r2SCAN+rVV10 predicts that H2 adsorbed on SiOCH modeled as methylated amorphous SiO2 with 2.8 Si-CH3 and 1.4 OH groups per nm², following O-H* + MoCl5 → O-MoCl4* + HCl (cell footprint 1.45 nm²) (remark: one patch of a glass that a learned potential made; the reference surface relaxed to a lower form; the slab may have a lower form) has a μ_cell(after adsorption) − μ_cell(before adsorption), positive for the positive end outward of 0.00 e Å, a zero-point energy correction to the adsorption energy of 0.03 eV and a ΔS_ads (harmonic, 250 °C, 1 bar) of -53 J/(mol K). r2SCAN+rVV10 predicts that HfCl4 adsorbed on β-Si3N4(0001) with 6.0 OH and 6.0 NH per nm² (1.50 nm² cell) (remark: includes a surface proton's move; the slab has a lower form) has a μ_cell(after adsorption) − μ_cell(before adsorption), positive for the positive end outward of -0.14 e Å, a zero-point energy correction to the adsorption energy of 0.04 eV and a ΔS_ads (harmonic, 250 °C, 1 bar) of -179 J/(mol K).